Simulation summary

[PBEsol] tetragonal calcium disilicide (I4/mmm, #139): density of states within about 0.2 eV of the Fermi energy = 0.405 states/eV per atom, average Fermi velocity = 6.788 10⁵ m/s
[PBEsol] alpha-boron: Voigt–Reuss–Hill shear modulus = 204.1 GPa, E_VRH = 466.9 GPa, c11 = 471.4 GPa, c12 = 113.2 GPa, c13 = 46.95 GPa; vs lab value: B (phase not stated): shear modulus 203 GPa, Young's modulus 380 GPa (fiber)